Calculated properties

Within PBEsol, silver containing trace antimony at 430 °C under an applied −1.5 GPa (remark: positive pressure is hydrostatic tension) is found to have a solute–vacancy binding energy of 0.231 eV, an energy barrier for exchange of 0.525 eV and an attempt frequency of 2.10 THz.